VB4N4 (space group P63/mmc) was studied in r²SCAN, where its density equals 4.18 g/cm^3, its energy relative to competing phases equals 518 meV atom⁻¹, its energy of cohesion equals 6.21 eV/atom and its N(E_F) equals 0.18 per eV per atom. Ag2Se (space group Fm-3m) was studied in HSE06, where its density equals 7.39 g/cm^3. When Ag2Se (α, orthorhombic, P212121) is measured, the density is 8.25 g/cm³ (pycnometric). Within r2SCAN+rVV10, RbTi(CO3)2 (space group P-4n2) is found to have a density of 2.92 g/cm^3 and an energy of cohesion of 5.81 eV/atom. Cu2S (space group P21/c) was studied in r2SCAN+rVV10, where its density equals 6.08 g/cm^3 and its energy of cohesion equals 3.94 eV/atom. In the lab, it shows a density of 5.8 g/cm³ (chalcocite, specific gravity). In the lab, Cu2S (phase not stated) shows a cohesive energy of 3.55 eV per atom (heats of formation). Within r2SCAN+D4, GaIBr2 (space group C2/m) is found to have a density of 3.88 g/cm^3 and an energy relative to competing phases of 8 meV atom⁻¹. Within r2SCAN+rVV10, In(OH)3 (space group Cc) is found to have a density of 4.60 g/cm^3, an energy relative to competing phases of 20 meV atom⁻¹ and an energy of cohesion of 3.99 eV/atom. Measurements on In(OH)3 (Im-3) find a density of 4.38 g/cm³. Li3La3Sb4 (space group I-43d) was studied in r²SCAN, where its density equals 6.02 g/cm^3, its energy relative to competing phases equals 190 meV atom⁻¹ and its energy of cohesion equals 3.72 eV/atom. Within r2SCAN+rVV10, Nd3Cu3As4 (space group I-43d) is found to have a density of 7.74 g/cm^3 and an energy relative to competing phases of 109 meV atom⁻¹.